DFT results

At the r2SCAN+rVV10 level, an unsupported (111) nanosheet comprising 3 cationic layers of m-ZrO2 (P21/c) (bare) (remark: this method missed its lab check) shows a percent change in the distance between cation planes 1 and 2 with respect to the bulk (counting inward from each surface and averaging the two) of -0.3 %.
At the r2SCAN+rVV10 level, a free-standing (010) film of 6 cation layers cut from polar orthorhombic (Pca21) Hf0.5Zr0.5O2 (polar axis c, Hf and Zr in alternate planes, with 2 HF taken up on each face per 27 Å² cell) (remark: not checked against measurements) shows a percent change in the distance between cation planes 1 and 2 with respect to the bulk (counting inward from each surface and averaging the two) of -1.3 %, a percent change in the distance between cation planes 2 and 3 with respect to the bulk (counting inward from each surface and averaging the two) of 0.1 % and a percent change in the distance between cation planes 3 and 4 with respect to the bulk (counting inward from each surface and averaging the two) of -0.3 %.